DFT results

r2SCAN+rVV10 run on PdCs4Te2Cl2 (space group No. 65) finished: shear modulus = 9 GPa, Young's modulus = 23 GPa
r2SCAN+rVV10 run on Sc2Te2Se (space group No. 15) finished: density = 5.02 g/cm³, energy above competing phases = 53 meV/atom, cohesive energy = 4.77 eV/atom
r2SCAN meta-GGA run on CuKGe (space group No. 198) finished: computed band gap = 0.0 eV
r2SCAN meta-GGA run on Ti2Tl2N (space group P63/mmc), (0001) surface finished: surface energy = 0.8 J/m2
r2SCAN+rVV10 run on ZnIn2SnN4 (space group Pmn21) finished: volume = 14 Å³/atom
r2SCAN meta-GGA run on pyrite FeS2 (space group Pa-3) finished: density = 5.05 g/cm³, energy above competing phases = 11 meV/atom, cohesive energy = 4.03 eV/atom; vs measured: density 5 g/cm³ (pyrite), cohesive energy 1152.1 kJ/mol (298.15 K, atomisation enthalpy at 298 K)
r2SCAN+rVV10 run on TlCsTe2 (space group No. 15) finished: formation energy = -0.7 eV/atom
an estimate of Ce³⁺'s light (r2SCAN+U ΔSCF and a learned potential's force constants) run on Y2Si3O3N4 (space group No. 113) finished: estimated Stokes shift of Ce³⁺ = 0.23 eV, estimated width of each of Ce³⁺'s two emission bands at 300 K = 208 meV